DFT results

RPBE predicts that trigonal silica (SiO₂) (P3₁21) (α-quartz form, balanced biaxial tensile strain parallel to (112̄0), with Poisson relaxation along the normal) has a mean in-plane true stress σ∥ (biaxial ε = 20%) of 33.8 GPa and a mean in-plane true stress σ∥ (biaxial ε = 22%) of 35.5 GPa.

DFT-PBEsol gives hexagonal silicon carbide (SiC) (P6₃mc) (4H, equibiaxial tensile strain in the (101̄0) plane, out-of-plane stress relaxed) (remark: past the first instability in r2SCAN) a mean in-plane true stress σ∥ (biaxial ε = 16%) of 45.1 GPa, a mean in-plane true stress σ∥ (biaxial ε = 18%) of 45.8 GPa, a mean in-plane true stress σ∥ (biaxial ε = 20%) of 45.8 GPa and a mean in-plane true stress σ∥ (biaxial ε = 22%) of 45.0 GPa.

DFT-PBEsol gives Al2O3 (R-3c) (corundum-type structure, in biaxial tension in (0001), equal strains in the plane, free along its normal) (remark: past the first instability in r2SCAN) a mean in-plane true stress σ∥ (biaxial ε = 16%) of 50.8 GPa, a mean in-plane true stress σ∥ (biaxial ε = 18%) of 51.7 GPa, a mean in-plane true stress σ∥ (biaxial ε = 20%) of 51.6 GPa and a mean in-plane true stress σ∥ (biaxial ε = 22%) of 48.9 GPa.

RPBE gives hexagonal silicon nitride (Si₃N₄) (P6₃/m) (beta-Si₃N₄ lattice, stretched by the same strain along two orthogonal axes in (101̄0), thickness free to change) a mean in-plane true stress σ∥ (biaxial ε = 12%) of 36.9 GPa and a mean in-plane true stress σ∥ (biaxial ε = 13%) of 38.1 GPa.

DFT-PBEsol predicts that InP (F-43m) (in biaxial tension in (100), equal strains in the plane, free along its normal) has a mean in-plane true stress σ∥ (biaxial ε = 0.8%) of 0.70 GPa, a mean in-plane true stress σ∥ (biaxial ε = 2%) of 1.67 GPa, a mean in-plane true stress σ∥ (biaxial ε = 4%) of 3.13 GPa, a mean in-plane true stress σ∥ (biaxial ε = 6%) of 4.40 GPa, a mean in-plane true stress σ∥ (biaxial ε = 8%) of 5.53 GPa and a mean in-plane true stress σ∥ (biaxial ε = 10%) of 6.50 GPa.

DFT (r2SCAN) gives cubic copper (Cu) (Fm3̄m) (isotropic in-plane tensile strain, (100) orientation, out-of-plane lattice spacing optimized) a mean in-plane true stress σ∥ (biaxial ε = 0.8%) of 1.02 GPa, a mean in-plane true stress σ∥ (biaxial ε = 2%) of 2.19 GPa, a mean in-plane true stress σ∥ (biaxial ε = 4%) of 3.31 GPa, a mean in-plane true stress σ∥ (biaxial ε = 5%) of 3.48 GPa, a mean in-plane true stress σ∥ (biaxial ε = 6%) of 3.40 GPa and a mean in-plane true stress σ∥ (biaxial ε = 8%) of 2.58 GPa.

DFT-PBEsol gives Mo (Im-3m) (in biaxial tension in (100), equal strains in the plane, free along its normal) a mean in-plane true stress σ∥ (biaxial ε = 10%) of 26.1 GPa.

DFT-PBEsol predicts that NiSi (Pnma) (MnP-type structure, axes b < a < c, in biaxial tension in (010), equal strains in the plane, free along its normal) (remark: not well converged with the k-mesh, so an early peak may not be real; past the peak, where the crystal may have given way) has a mean in-plane true stress σ∥ (biaxial ε = 3%) of 2.56 GPa.

RPBE predicts that tetragonal tungsten disilicide (WSi₂) (I4/mmm) (C11b phase, (110) equibiaxial tensile strain, relaxed along the plane normal) has a mean in-plane true stress σ∥ (biaxial ε = 0.8%) of 4.19 GPa, a mean in-plane true stress σ∥ (biaxial ε = 2%) of 9.77 GPa, a mean in-plane true stress σ∥ (biaxial ε = 4%) of 17.3 GPa, a mean in-plane true stress σ∥ (biaxial ε = 6%) of 23.0 GPa and a mean in-plane true stress σ∥ (biaxial ε = 8%) of 27.2 GPa.

DFT-PBEsol predicts that W (Im-3m) (in biaxial tension in (111), equal strains in the plane, free along its normal) (remark: past the first instability in r2SCAN) has a mean in-plane true stress σ∥ (biaxial ε = 12%) of 45.9 GPa, a mean in-plane true stress σ∥ (biaxial ε = 14%) of 49.0 GPa, a mean in-plane true stress σ∥ (biaxial ε = 16%) of 51.0 GPa, a mean in-plane true stress σ∥ (biaxial ε = 18%) of 52.1 GPa, a mean in-plane true stress σ∥ (biaxial ε = 20%) of 52.3 GPa and a mean in-plane true stress σ∥ (biaxial ε = 22%) of 51.8 GPa.

RPBE predicts that monoclinic gallium oxide (Ga₂O₃) (C2/m) (β-Ga2O3 structure type with b < c < a and β = 104°, under (010) biaxial tension, equal in-plane strains, zero out-of-plane normal stress) (remark: past the first instability in r2SCAN) has a mean in-plane true stress σ∥ (biaxial ε = 7%) of 15.6 GPa, a mean in-plane true stress σ∥ (biaxial ε = 8%) of 15.9 GPa, a mean in-plane true stress σ∥ (biaxial ε = 8.5%) of 15.9 GPa, a mean in-plane true stress σ∥ (biaxial ε = 9%) of 15.9 GPa and a mean in-plane true stress σ∥ (biaxial ε = 9.5%) of 15.8 GPa.

DFT-PBEsol predicts that hexagonal tantalum nitride (TaN) (P6̄m2) (WC prototype, isotropic in-plane tensile strain in (101̄0), out-of-plane dimension relaxed) has a mean in-plane true stress σ∥ (biaxial ε = 0.8%) of 6.33 GPa, a mean in-plane true stress σ∥ (biaxial ε = 2%) of 15.1 GPa, a mean in-plane true stress σ∥ (biaxial ε = 4%) of 28.0 GPa, a mean in-plane true stress σ∥ (biaxial ε = 6%) of 38.3 GPa, a mean in-plane true stress σ∥ (biaxial ε = 8%) of 46.4 GPa and a mean in-plane true stress σ∥ (biaxial ε = 10%) of 52.4 GPa.

RPBE gives cubic carbon (C) (Fd3̄m) (isotropic in-plane tensile strain, (110) orientation, out-of-plane lattice spacing optimized) a mean in-plane true stress σ∥ (biaxial ε = 0.8%) of 9.12 GPa, a mean in-plane true stress σ∥ (biaxial ε = 2%) of 21.6 GPa, a mean in-plane true stress σ∥ (biaxial ε = 4%) of 39.6 GPa, a mean in-plane true stress σ∥ (biaxial ε = 6%) of 54.2 GPa, a mean in-plane true stress σ∥ (biaxial ε = 8%) of 65.7 GPa and a mean in-plane true stress σ∥ (biaxial ε = 10%) of 74.4 GPa.

RPBE gives cubic nickel monoaluminide (NiAl) (Pm3̄m) (isotropic in-plane tensile strain, (111) orientation, out-of-plane lattice spacing optimized) (remark: past the first instability in r2SCAN) a mean in-plane true stress σ∥ (biaxial ε = 22%) of 24.5 GPa.

DFT-PBEsol predicts that hexagonal gallium nitride (GaN) (P6₃mc) (WZ, isotropic in-plane tensile strain in (101̄0), out-of-plane σzz = 0) has a mean in-plane true stress σ∥ (biaxial ε = 12%) of 30.1 GPa.

RPBE predicts that cubic tantalum (Ta) (Im3̄m) (isotropic in-plane tensile strain, (111) orientation, out-of-plane lattice spacing optimized) (remark: past the first instability in r2SCAN) has a mean in-plane true stress σ∥ (biaxial ε = 8%) of 16.0 GPa, a mean in-plane true stress σ∥ (biaxial ε = 10%) of 19.7 GPa, a mean in-plane true stress σ∥ (biaxial ε = 12%) of 23.1 GPa, a mean in-plane true stress σ∥ (biaxial ε = 14%) of 26.1 GPa, a mean in-plane true stress σ∥ (biaxial ε = 16%) of 28.4 GPa and a mean in-plane true stress σ∥ (biaxial ε = 18%) of 30.1 GPa.

RPBE predicts that cubic germanium (Ge) (Fd3̄m) (isotropic in-plane tensile strain, (100) orientation, out-of-plane lattice spacing optimized) has a mean in-plane true stress σ∥ (biaxial ε = 12%) of 7.56 GPa, a mean in-plane true stress σ∥ (biaxial ε = 14%) of 8.03 GPa, a mean in-plane true stress σ∥ (biaxial ε = 16%) of 8.23 GPa, a mean in-plane true stress σ∥ (biaxial ε = 17%) of 8.32 GPa, a mean in-plane true stress σ∥ (biaxial ε = 18%) of 8.24 GPa and a mean in-plane true stress σ∥ (biaxial ε = 19%) of 8.01 GPa.

RPBE gives orthorhombic titanium disilicide (TiSi₂) (Fddd) (C54 structure, axes b < a < c, in biaxial tension in (010), equal strains in the plane, free along its normal) (remark: past the first instability in r2SCAN) a mean in-plane true stress σ∥ (biaxial ε = 10%) of 18.6 GPa, a mean in-plane true stress σ∥ (biaxial ε = 12%) of 19.3 GPa, a mean in-plane true stress σ∥ (biaxial ε = 14%) of 19.5 GPa, a mean in-plane true stress σ∥ (biaxial ε = 16%) of 19.4 GPa and a mean in-plane true stress σ∥ (biaxial ε = 18%) of 19.1 GPa.

RPBE predicts that cubic gallium arsenide (GaAs) (F4̄3m) (isotropic in-plane tensile strain, (110) orientation, out-of-plane lattice spacing optimized) has a mean in-plane true stress σ∥ (biaxial ε = 12%) of 8.92 GPa, a mean in-plane true stress σ∥ (biaxial ε = 14%) of 9.28 GPa, a mean in-plane true stress σ∥ (biaxial ε = 16%) of 9.39 GPa, a mean in-plane true stress σ∥ (biaxial ε = 18%) of 9.35 GPa and a mean in-plane true stress σ∥ (biaxial ε = 20%) of 9.06 GPa.

DFT-PBEsol predicts that tetragonal molybdenum disilicide (MoSi₂) (I4/mmm) (C11b phase, (001) equibiaxial tensile strain, relaxed along the plane normal) has a mean in-plane true stress σ∥ (biaxial ε = 0.8%) of 3.89 GPa, a mean in-plane true stress σ∥ (biaxial ε = 2%) of 9.26 GPa, a mean in-plane true stress σ∥ (biaxial ε = 4%) of 17.0 GPa, a mean in-plane true stress σ∥ (biaxial ε = 6%) of 23.2 GPa, a mean in-plane true stress σ∥ (biaxial ε = 8%) of 28.1 GPa and a mean in-plane true stress σ∥ (biaxial ε = 10%) of 31.7 GPa.

RPBE predicts that cubic ruthenium aluminide (RuAl) (Pm3̄m) (isotropic in-plane tensile strain, (110) orientation, out-of-plane lattice spacing optimized) has a mean in-plane true stress σ∥ (biaxial ε = 0.8%) of 2.88 GPa, a mean in-plane true stress σ∥ (biaxial ε = 2%) of 6.76 GPa, a mean in-plane true stress σ∥ (biaxial ε = 4%) of 12.2 GPa and a mean in-plane true stress σ∥ (biaxial ε = 6%) of 16.3 GPa.

RPBE gives cubic iridium (Ir) (Fm3̄m) (isotropic in-plane tensile strain, (111) orientation, out-of-plane lattice spacing optimized) (remark: past the first instability in r2SCAN) a mean in-plane true stress σ∥ (biaxial ε = 8%) of 35.0 GPa, a mean in-plane true stress σ∥ (biaxial ε = 10%) of 38.1 GPa, a mean in-plane true stress σ∥ (biaxial ε = 12%) of 39.5 GPa, a mean in-plane true stress σ∥ (biaxial ε = 13%) of 39.7 GPa, a mean in-plane true stress σ∥ (biaxial ε = 14%) of 39.6 GPa and a mean in-plane true stress σ∥ (biaxial ε = 16%) of 38.2 GPa.

DFT (r2SCAN) gives Si (Fd-3m) (in biaxial tension in (111), equal strains in the plane, free along its normal) a mean in-plane true stress σ∥ (biaxial ε = 24%) of 18.1 GPa.

RPBE predicts that CoSi2 (Fm-3m) (fluorite-type structure, in biaxial tension in (110), equal strains in the plane, free along its normal) (remark: past the first instability in r2SCAN) has a mean in-plane true stress σ∥ (biaxial ε = 6%) of 9.12 GPa, a mean in-plane true stress σ∥ (biaxial ε = 8%) of 11.4 GPa, a mean in-plane true stress σ∥ (biaxial ε = 10%) of 14.7 GPa, a mean in-plane true stress σ∥ (biaxial ε = 12%) of 16.9 GPa, a mean in-plane true stress σ∥ (biaxial ε = 12.5%) of 17.1 GPa and a mean in-plane true stress σ∥ (biaxial ε = 13%) of 17.0 GPa.